DFT results

formula  space group  functional  formation energy [eV/atom]  observed
hexagonal intermetallic BaIr₂In₃  #191  r2SCAN+rVV10  -0.3  -
orthorhombic K₂CuC₂O₆  #43  DFT (r2SCAN)  -1.6  -
cubic gadolinium nickel oxide GdNi₇O₁₂  #204  DFT (r2SCAN)  -1.4  -
rhombohedral Bi₆TeO₁₂  #148  DFT (r2SCAN)  -1.3  -
monoclinic AlNaSiO₄  #11  DFT (r2SCAN)  -2.8  AlNaSiO4 (nepheline, P63): formation enthalpy = -2092.1 kJ/mol (298.15 K)
In3SbTe2  Immm  r2SCAN+rVV10  -0.3  -
trigonal strontium manganese arsenide SrMn₂As₂  #164  DFT (r2SCAN)  -0.9  -
Co3Se4  C2/m  r2SCAN+rVV10  -0.3  Co0.75Se (alloy): formation enthalpy = -54.5 kJ/mol (298.15 K, recalculated from high-temperature measurements)
rock-salt tin selenide  #225  DFT (r2SCAN)  -0.4  SnSe (Pnma): formation enthalpy = -94.1 kJ/mol, or -0.488 eV/atom (298 K)
tetragonal strontium manganese zirconium oxide Sr₂MnZrO₆  #87  r2SCAN+U  -3.1  -
rhombohedral intermetallic TiTa₄  #166  DFT (r2SCAN)  0.0  -
orthorhombic yttrium nickel silicide Y₃Ni₂Si₂  #71  DFT (r2SCAN)  -0.7  -
cubic strontium zirconium oxide Sr₆ZrO₈  #225  DFT (r2SCAN)  -3.2  -
rhombohedral Y₂SiTe  #166  DFT (r2SCAN)  -1.3  -
tetragonal intermetallic CuAuSn  #139  r2SCAN+rVV10  -0.1  -
hexagonal niobium aluminum carbide Nb₃AlC₂  #194  DFT (r2SCAN)  -0.6  -